Computed values

Co$_{8}$Mn$_{9}$Ce$_{2}$ [R$\bar{3}$m, No. 166] by the learned potential PET-OMATPES, at its own relaxed structure and not DFT's -> MLIP-relaxed volume 13.87 Å³ per atom, formation energy from a machine learning potential at its own optimized geometries -0.070 eV/atom, formation energy with respect to competing phases, with relaxations and energies from the same ML interatomic potential 111 meV per atom
EuNi2Pt2H5 [I4/mmm] by the learned potential PET-OMATPES, at its own relaxed structure and not DFT's -> MLIP-relaxed volume 10.20 Å³ per atom, formation energy from a machine learning potential at its own optimized geometries -0.260 eV/atom, formation energy with respect to competing phases, with relaxations and energies from the same ML interatomic potential 94 meV per atom